DFT results

monoclinic SnMoS4 (Cm) (under biaxial strain of +4.5% in the (100) plane) was studied in rVV10, where its atomic volume equals 23 Å³ per atom. Within r²SCAN, tetragonal Be2CuAlTe4 (I-42m) (1.5 GPa) is found to have an ε(0) of 9. Within HSE, monoclinic Ag2InGaSe2Te2 (C2) (under biaxial strain of +3% in the (001) plane) (remark: without LO-TO splitting) is found to have a highest optical phonon frequency at Γ of 211 1/cm. Within DFT-LDA, BaSrC4 (P-1) is found to have an electron effective mass m* of 0.50 m₀. hexagonal VCrIr3Fe3 (P-6m2) was studied in GGA-PBEsol (remark: doubtful), where its B0 equals 269 GPa. trigonal BaNiZnCl6 (P312) was studied in GGA-PBEsol (remark: without LO-TO splitting), where its highest optical phonon frequency at Γ equals 274 1/cm. tetragonal ZrRh2Li (P4/mmm) was studied in GGA-PBEsol, where its atomic volume equals 15 Å³ per atom. hexagonal LaNi3Cu2 (P6/mmm) (under biaxial strain of -1.2% in the (0001) plane) was studied in GGA-PBEsol (remark: without LO-TO splitting), where its highest optical phonon frequency at Γ equals 302 1/cm.